Calculated properties

| Formula | Functional | Remark | Result |
|---|---|---|---|
| SiC (110) (F-43m) on top of K2Se (110) | r2SCAN+rVV10 | - | separation work 0.937 J m-2; minimum distance across the interface d_min 2.41 Å; interfacial dipole energy 2.58 eV |
| TaNi3 (001) on top of hexagonal BN (0001) | r2SCAN+rVV10 | this method failed a lab check: work of separation | separation work 0.781 J m-2 |
| LaN (100)/La2Sn2O7 (100) heterointerface | r2SCAN+rVV10 with HSE06 band edges | - | valence band discontinuity ΔEv (positive if higher in LaN) 2.15 eV; conduction band discontinuity ΔEc (positive if higher in LaN) -1.65 eV |
| P63/mmc SrAgP(10-14) on Pn-3m Cu2O(110) | r2SCAN+rVV10 with HSE06 band edges | - | valence band discontinuity ΔEv (positive if higher in SrAgP) 1.34 eV; conduction band discontinuity ΔEc (positive if higher in SrAgP) 0.332 eV |
| Ag (100) on top of Sr2Ta2O7 (010), lattice match 2 | r2SCAN+rVV10 | - | minimum distance across the interface d_min 2.43 Å; interfacial dipole energy 0.970 eV |
| KLaTe2 (0001)/rhombohedral Al2O3 (0001) heterointerface | r2SCAN+rVV10 with HSE06 band edges | - | valence band discontinuity ΔEv (positive if higher in KLaTe2) 2.81 eV; conduction band discontinuity ΔEc (positive if higher in KLaTe2) -3.42 eV |
| Pm-3m RbHgF3(100) on Fm-3m MgS(100) | r2SCAN+rVV10 | - | separation work 1.62 J m-2; minimum distance across the interface d_min 1.90 Å; interfacial dipole energy -0.426 eV |
| Cmcm V2B3(010) on Pnnm FeAs2(101) | r2SCAN+rVV10 | this method failed a lab check: work of separation | separation work 4.11 J m-2 |
| Fm-3m YSe(100) on Fm-3m Cu(100), fit 2 | r2SCAN+rVV10 | - | separation work 1.68 J m-2; minimum distance across the interface d_min 2.64 Å; ΔΦ (YSe relative to Cu) -1.87 eV |
| Cr2AlC (0001) on top of BaO2 (001) | r2SCAN+rVV10 | this method failed a lab check: work of separation | separation work 4.63 J m-2 |
| Fm-3m Al(110) on Pm-3m FeCo(110) | r2SCAN+rVV10 | - | separation work 3.66 J m-2; minimum distance across the interface d_min 2.40 Å; ΔΦ (Al relative to FeCo) -0.776 eV |
| PtIn2 (110) on top of Rb2PtS2 (011) | r2SCAN+rVV10 | - | minimum distance across the interface d_min 3.01 Å; interfacial dipole energy 2.09 eV |